r²SCAN-D4//rev-vdW-DF2 gives solid Ti(C18H15As)Cl4 (C18H15As has SMILES c1ccc([As](c2ccccc2)c2ccccc2)cc1) (molecular crystal, space group P21/c, 4 formula units per primitive cell) (remark: the same calculation in rev-vdW-DF2 missed its lab check on differences between like compounds) a static energy of sublimation ΔE_sub, phonons and molecular vibrations excluded of 140.7 kJ mol⁻¹, a ΔH_sub(298 K) estimated as ΔE_static − 2RT of 135.8 kJ mol⁻¹ and a D4 dispersion contribution to the static sublimation energy of 92.3 kJ mol⁻¹.

ωB97M-V//ωB97X-D3(BJ) gives the gas-phase dissociative ionization e⁻ + AlCpH2 → AlCpH⁺ + H + 2 e⁻ (remark: not checked against measurements) a thermodynamic threshold energy at 0 K of 8.64 eV.

r2SCAN meta-GGA gives an O atom (bonded to 4 In at 2.06 to 2.28 Å) in indium zinc oxide (amorphous, 1 In per 1 Zn) (undefected host, quenched structure no. 2) (remark: such values missed their lab check; a learned potential made the glass) a ¹⁷O quadrupolar coupling constant C_Q of 1.57 MHz and an asymmetry parameter η of the electric field gradient tensor of 0.87.

LAK on r²SCAN geometries gives an O atom (bonded to 1 In and 2 Ga; 3.32 Å from the defect) at an O vacancy holding two H (charge +2; as one H on metal and a hydroxyl; the missing O was bonded to 2 In and 1 Zn; nearest metals In at 2.0 Å, In at 2.3 Å, Zn at 2.7 Å, Ga at 3.4 Å and Ga at 3.6 Å) in a-InGaZnO4 (remark: such values missed their lab check; a learned potential made the glass; the structure isn't a minimum in HSE06) a ¹⁷O quadrupolar coupling constant C_Q of 5.39 MHz.

DD-r²SCAN predicts that a defect pair of an interstitial O atom and a substitutional N atom (O_i–N_Si) in silicon-I (lowest-energy configuration for each charge state) has a charge-state -1 relaxation volume, Fermi level pinned to the valence band edge of -9.9 Å³, a relaxation volume in charge state -1 with the Fermi level at the conduction band minimum of -7.2 Å³, a lowest (most negative or least positive) strain derivative of the formation energy among defect orientations, (001) biaxial tension, charge state -1, Fermi level at the valence band maximum of 71 meV/%, an upper bound over defect orientations of the formation energy change per unit tensile biaxial strain in the (001) plane, charge -1, Fermi level at VBM of 88 meV/%, a minimum ∂E_form/∂ε over orientations, uniaxial tension along [110] with lateral relaxation, charge state -1, Fermi level at Ev of -95 meV/% and a max. dE_f/dε over orientations (uniaxial stress ∥ [110], tensile ε > 0, q = -1, EF = E_VBM) of 163 meV/%.

B2GP-PLYP-D3(BJ)//ωB97X-D3(BJ) predicts that ion-pair production in the gas phase (e + NbOF → NbF⁺ + O⁻ + e) (remark: not checked against measurements; an electronic state is unsure) has a thermodynamic threshold energy at 0 K of 13.61 eV.

rev-vdW-DF2 gives GaMe3 adsorbed on bare Mo(110) (adsorbed as the whole molecule, 0.89 per square nanometre) (remark: the same calculation in r2SCAN+rVV10 missed its lab check; at best metastable, as a reacted form is lower in r2SCAN+rVV10) an adsorption energy E_ads (negative = exothermic) of -1.66 eV.

ωB97X-D3(BJ) gives gaseous BiI⁻ (doublet, anion of: bismuth monoiodide) (remark: a ground state's spin is unsure) a distance between the bismuth and iodine atoms of 2.841 Å.

RPBE on rescaled r²SCAN geometries predicts that an isolated [110] wire in vacuum, 0.95 nm in diameter, of tetragonal tantalum arsenide (#109) (modeled as a periodic Ta10As10 cell of 20 atoms) (remark: partly reconstructed from the ideal cut) has an electronic DOS per atom at the Fermi energy (smearing applied, Fermi energy in the bandgap) of 0.478 states/(eV atom).

ωB97X-D3(BJ) gives the reactant complex of the gas-phase abstraction Ru(dmbd)(CO)3 + OH → Ru(CH3C(CH2)C(CH2)CH2)(CO)3 + H2O (doublet; dmbd: 2,3-dimethylbutadiene) a C–H separation for the bond that undergoes scission in the reaction of 1.10 Å, a bond order (Mayer) of the C–H bond broken on going from reactants to products of 0.93, an O-H internuclear distance for the bond formed in going from reactants to products of 2.17 Å and a Mayer bond order (MBO) of the O–H bond created during the reaction of 0.00.

HSE06 (partly with r²SCAN force constants) + T-matrix and Boltzmann transport gives a Ni-on-C substitution (Ni_C) in 3C-silicon carbide (neutral charge state) (remark: the same calculation in r2SCAN missed its lab check; may not be converged in the phonon mesh; from a small supercell, whose images affect the defect strongly) a 300 K lattice thermal conductivity at a defect density of 1E17 cm-3 of 533 W/(m K), a κL at 300 K with 1 × 10¹⁸ defects/cm³ of 482 W/(m K), a lattice heat conductivity for 1 × 10¹⁹ defects per cubic centimeter at 300 K of 332 W/(m K) and a lattice heat conductivity for 1 × 10²⁰ defects per cubic centimetre at 300 K of 139 W/(m K).

r2SCAN meta-GGA predicts that titanium silicon carbide MAX phase (remark: not checked against measurements) has a (ħω_p,a)² of 19.0 eV² and a ħ²ω_p² (Drude, E ∥ c) of 16.8 eV².

r2SCAN meta-GGA gives cubic boron nitride (#216) ([110] tensile deformation with full transverse and shear relaxation) a transverse strain ε_[001] under an applied tensile strain of 1% of -0.2 %, a transverse strain ε_[001] under an applied tensile strain of 2.5% of -0.5 %, a transverse strain ε_[001] under an applied tensile strain of 5% of -1.0 %, a transverse strain ε_[001] under an applied tensile strain of 7.5% of -1.5 %, a transverse strain ε_[001] under an applied tensile strain of 10% of -2.0 % and a transverse strain ε_[001] under an applied tensile strain of 12.5% of -2.4 %.

BEEF-vdW on rescaled rev-vdW-DF2 geometries gives a single W_Si defect 6.1 Å beneath the Si-terminated CoSi2(111) surface (remark: the same calculation in rev-vdW-DF2 missed its lab check on pure metals; the thin clean slab is slightly more stable with its upper planes slid) a substitution energy of W for Si relative to bulk W and bulk Si of 0.90 eV.

CCSD(T)//ωB97X-D3(BJ) predicts that gaseous PHCl (name: chlorohydridophosphorus) (remark: not checked against measurements) has a vertical IP of 9.16 eV, an adiabatic IE of 9.05 eV, a vertical EA of 1.29 eV, an electron affinity E(optimized neutral) − E(optimized anion) of 1.46 eV and an anion VDE of 1.57 eV.

rev-vdW-DF2//r²SCAN+rVV10 predicts that the reaction HfCl3* + F* + HCl(g) → HfCl4* + HF(g) at a top Hf atom (originally bonded to 5 F and 1 O) on a-HfO2 with an areal fluorine density of 6.7×10¹⁴ cm⁻² (periodic surface cell, 1.19 nm² in area) (remark: not checked against measurements; a state may be metastable; one patch of a glass that a learned potential made; the surface is metastable, as it has a lower form) has a reaction energy of the ligand uptake step of 0.21 eV.

DFT (PBEsol) predicts that Hf0.5Zr0.5O2 (T phase, P42/nmc symmetry) (Hf16Zr16O64 SQS supercell, one configuration, matched to the polar phase's (001) plane at -1% biaxial strain, own lowest-energy orientation) (remark: not checked against measurements) has an orientationally averaged ε∞ of 5.38.

RPBE//rev-vdW-DF2 predicts that the reaction RuCp2* → Ru(Cp)* + (Cp)* on Ru(0001) precovered with 1.9 (Cp) per nm² (slab area 1.59 × 10⁻¹⁴ cm² per cell) (remark: DFT didn't follow the whole path; the reactant is unbound in this method, so this means little) has a reaction barrier measured from the adsorbed reactant of 2.35 eV.

HSE06 hybrid DFT gives A15 Mo3Pt (after r2SCAN structural relaxation) (remark: the lattice has imaginary phonons at 295 K in one or more functionals) a ρ₀ × λ, isotropic constant electron mean free path of 9.92 ×10⁻¹⁶ Ω m².

harmonic transition-state theory on RPBE//rev-vdW-DF2 predicts that *PF3 → *PF2 + *F on RuAl(100) (Al-terminated) (remark: the saddle has no imaginary mode on a rigid slab) has a log10 of the site-normalized backward rate constant in s⁻¹ at unit coverages, 300 °C of 6.6 and a common logarithm of the reaction probability per molecule striking the surface from the gas at 300 °C of 0.0.

transition-state theory on rev-vdW-DF2//r²SCAN+rVV10 predicts that the reaction O-H* + Hf(NMe2)4 → O-Hf(NMe2)3* + HNMe2 (Hf(NMe2)4 = tetrakis(dimethylamido)hafnium) at a full inhibitor layer of butylphosphonic acid (bound by BuPO3H2 + OH* → PC4H10O3* + H2O; 4.5 per nm²), less one molecule per cell, on hydroxylated (-111) surface of monoclinic ZrO2, with 4.5 bridging OH groups per nm² (1.33 nm² periodic slab, gas held at 10 Pa) (remark: not checked against measurements; a higher saddle may lie on the way; an unconfirmed saddle; the reference layer relaxed to a lower form; with estimated vibrations) has a log k (base 10, k in s⁻¹) for the surface reaction from the adsorbed state at 250 °C of -10.5.

r²SCAN+rVV10 predicts that a 2-atom Mo cluster on β-Si3N4(0001) with 6.0 Si-H and 6.0 NH per nm² (most stable structure found, including reactions with the surface) (remark: this method missed its lab check; it reacts with the surface, and a lower structure may well be missing) has a binding energy per atom relative to isolated adatoms (positive = bound) of 1.76 eV, an energy per metal atom referenced to the bulk phase of the metal of 3.34 eV and a cluster binding energy per atom with respect to atoms in vacuum (> 0 if bound) of 2.65 eV.

ωB97M-V//ωB97X-D3(BJ) gives the gas-phase dissociative electron attachment e⁻ + InCpCl2 → InCpCl + Cl⁻ (remark: not checked against measurements) a thermodynamic threshold energy at 0 K of 0.11 eV.

unimolecular rate theory on ωB97M(2)//PBE0-D3(BJ) predicts that gaseous HF (10 Pa in 100 Pa of N2) (remark: the same calculation in ωB97M-V missed its lab check on main-group rates) has a log10 of an upper bound on the summed rates of all one-step unimolecular decomposition channels in s⁻¹ at 100 °C of -70.9, a log10 of an upper bound on the summed rates of all one-step unimolecular decomposition channels in s⁻¹ at 200 °C of -54.4, a log10 of an upper bound on the summed rates of all one-step unimolecular decomposition channels in s⁻¹ at 300 °C of -43.7 and a log10 of an upper bound on the summed rates of all one-step unimolecular decomposition channels in s⁻¹ at 400 °C of -36.2.